Simulation summary

Task: estimate the r²SCAN result for the (11-20) surface of TiTaAlC [P63mc] (7.7 Å film).
Answer: density of states within about 0.2 eV of the Fermi level 0.555 states/eV per atom

Task: estimate the GGA-PBE result for Ir1 Ni1 Si2 [#31].
Answer: density of states within about 0.2 eV of the Fermi level 0.182 states/eV per atom

Task: estimate the GGA-PBEsol result for a (110) slab of Co1 Pd1 [#47] (4.2 Å thick film).
Answer: density of states within about 0.2 eV of the Fermi level 0.986 states/eV per atom, spin polarisation near the Fermi level -56.24 % and largest spin moment on one atom 1.946 μB

Task: estimate the GGA-PBEsol result for a (100) slab of ordered W₀.₂₅Mo₀.₇₅C [#44] (5.8 Å thick film).
Answer: density of states within about 0.2 eV of the Fermi level 0.563 states/eV per atom

Task: estimate the GGA-PBEsol result for hcp Ag [P63/mmc].
Answer: density of states within about 0.2 eV of the Fermi level 0.288 states/eV per atom and mean Fermi velocity 13.00 10⁵ m/s

Task: estimate the GGA-PBE result for a (001) slab of Ge1 Si1 Ti1 [#15] (6.5 Å thick film).
Answer: density of states within about 0.2 eV of the Fermi level 0.964 states/eV per atom

Task: estimate the GGA-PBEsol result for a (100) slab of Ge1 Hf1 Si3 Ti1 [#5] (6.4 Å thick film).
Answer: density of states within about 0.2 eV of the Fermi level 0.575 states/eV per atom

Task: estimate the LDA result for a (112̄0)-oriented slab of B2 Sc1 (approximately 11 Å thick, with Zr on the outermost Sc sites).
Answer: density of states within about 0.2 eV of the Fermi level 0.418 states/eV per atom

Q: What does GGA-PBE give for a (010)-oriented slab of ordered Ni₂Ge₀.₅Si₀.₅ (~10 Å thick, indexed on the ordered crystal's axes, outermost Ge replaced by Sn)?
A: The density of states within about 0.2 eV of the Fermi level is 0.628 states/eV per atom.

Task: estimate the GGA-PBE result for a (001) slab of B27 TiSi (7.5 Å thick film).
Answer: density of states within about 0.2 eV of the Fermi level 1.064 states/eV per atom

Task: estimate the GGA-PBEsol result for a (101̄1) slab of ε-TiO (4.7 Å thick film).
Answer: density of states within about 0.2 eV of the Fermi level 0.644 states/eV per atom

Q: What does GGA-PBEsol give for the (11-20) surface of Au3AgIn [P3m1] (4.6 Å film) (remark: doubtful: the k-mesh, or the interpolation on it, may be too coarse)?
A: The density of states within about 0.2 eV of the Fermi level is 0.284 states/eV per atom.

Task: estimate the PW91 result for the (010) surface of Ta3CN2 [Amm2] (13.8 Å film).
Answer: density of states within about 0.2 eV of the Fermi level 0.362 states/eV per atom

Task: estimate the GGA-PBEsol result for a (111)-oriented slab of Co (thickness ≈ 8 Å).
Answer: density of states within about 0.2 eV of the Fermi level 0.781 states/eV per atom, spin polarisation near the Fermi level -61.93 % and largest spin moment on one atom 1.672 μB

Q: What does GGA-PBE give for a (100) slab of Cd1 Cu2 La2 [#65] (4.3 Å thick film)?
A: The density of states within about 0.2 eV of the Fermi level is 1.365 states/eV per atom.

Task: estimate the GGA-PBEsol result for the (0001) surface of Ti [P6/mmm] (13.2 Å film).
Answer: density of states within about 0.2 eV of the Fermi level 1.341 states/eV per atom

Q: What does r²SCAN give for a (110) slab of CsCl-type MgLa (16.8 Å thick film)?
A: The density of states within about 0.2 eV of the Fermi level is 1.007 states/eV per atom.

Task: estimate the GGA-PBEsol result for a (112̄0) slab of NiAs-type NiTe [#194] (6.0 Å thick film).
Answer: density of states within about 0.2 eV of the Fermi level 0.725 states/eV per atom

Q: What does r²SCAN give for the (11-20) surface of Lu [P63/mmc] (6.9 Å film)?
A: The density of states within about 0.2 eV of the Fermi level is 1.744 states/eV per atom.

Q: What does WC give for PtSn4 [Ccce]?
A: The density of states within about 0.2 eV of the Fermi level is 0.303 states/eV per atom.

Task: estimate the r2SCAN+rVV10 result for a (100) slab of Cu5 Ni2 [#12] (12.4 Å thick film).
Answer: density of states within about 0.2 eV of the Fermi level 0.604 states/eV per atom

Task: estimate the GGA-PBE result for a (100)-oriented slab of In (approximately 8 Å thick, with Al on the outermost In sites) (remark: doubtful).
Answer: density of states within about 0.2 eV of the Fermi level 0.463 states/eV per atom

Q: What does GGA-PBEsol give for a (110) slab of Cu1 Pt1 [#123] (9.8 Å thick film) (remark: doubtful)?
A: The density of states within about 0.2 eV of the Fermi level is 0.979 states/eV per atom.

Q: What does rVV10 give for a sheet of ScNbSe2Te2 [Pmn21] (1 layer) (remark: doubtful)?
A: The density of states within about 0.2 eV of the Fermi level is 0.366 states/eV per atom.

Q: What does GGA-PBEsol give for a (111) slab of L12 TaCo₃ [#221] (6.2 Å thick film)?
A: The density of states within about 0.2 eV of the Fermi level is 1.767 states/eV per atom.

Task: estimate the PBE+SOC result for a (001) slab of Ru [#225] (5.6 Å thick film).
Answer: density of states within about 0.2 eV of the Fermi level 1.632 states/eV per atom

Q: What does PBE+D3(BJ) give for 3R-NbS₂ [#160]?
A: The density of states within about 0.2 eV of the Fermi level is 0.858 states/eV per atom and the mean Fermi velocity is 2.493 10⁵ m/s.

Q: What does revPBE give for a (001) slab of orthorhombic CoP (8.2 Å thick film)?
A: The density of states within about 0.2 eV of the Fermi level is 0.355 states/eV per atom.

Task: estimate the r²SCAN result for the (100) surface of TiIrSi2 [Pmn21] (5.9 Å film).
Answer: density of states within about 0.2 eV of the Fermi level 0.574 states/eV per atom

Task: estimate the GGA-PBE result for TiTaAl4 [Amm2].
Answer: density of states within about 0.2 eV of the Fermi level 0.423 states/eV per atom

Q: What does LDA give for a (0001) slab of Fe3 Sn1 [#194] (8.5 Å thick film)?
A: The density of states within about 0.2 eV of the Fermi level is 0.764 states/eV per atom, the spin polarisation near the Fermi level is -28.28 % and the largest spin moment on one atom is 2.226 μB.

Task: estimate the r²SCAN result for a (001) slab of bcc Fe (17.0 Å thick film).
Answer: density of states within about 0.2 eV of the Fermi level 0.661 states/eV per atom, spin polarisation near the Fermi level -60.87 % and largest spin moment on one atom 3.200 μB